Computed values

Within HSE, MoNaNF3 in Cc, #9 is found to have a calculated Eg (direct) of 3.86 eV.